First-principles data

At the MACE-MPA-0 (machine-learned potential) level, Ag2CdGeSeSTe2 (Cm) shows a formation energy per atom of -0.3 eV per atom.